rev-vdW-DF2 run on HCOOH* dissociation to HCOO* + H* on CH2CHCH2/Ru(0001) with 2.9 CH2CHCH2 species/nm², supercell area of 1.02 nm² (remark: this method missed its lab check on clean surfaces' barriers; any barrier to entering the layer is left out) finished: ETS relative to the gas-phase reactant = -0.69 eV